Computed values

r2SCAN run on Ti₂GaGe₃ in Amm2, (001) face (remark: on the first side of (001), next to Ge and Ti, at a higher saddle than the lowest, with the bond at 1.75 Å) finished: r2SCAN transition-state energy for N₂ dissociation = 1.370 eV
r2SCAN run on Y5Si4 in P21/c, (100) surface (remark: on (100), next to Si and Y, at a higher saddle than the lowest, with the bond at 2.06 Å) finished: r2SCAN transition-state energy for N₂ dissociation = 0.028 eV
r2SCAN run on La₆Fe₉Al₄As in I4/mcm, (001) face (remark: on the La side of (001), next to La, at a higher saddle than the lowest, with the bond at 1.19 Å) finished: r2SCAN transition-state energy for N₂ dissociation = -0.795 eV
r2SCAN run on IrBe in Pm-3m, (110) face (remark: on (110), next to Be and Ir, at a higher saddle than the lowest, with the bond at 1.23 Å) finished: r2SCAN transition-state energy for N₂ dissociation = 0.831 eV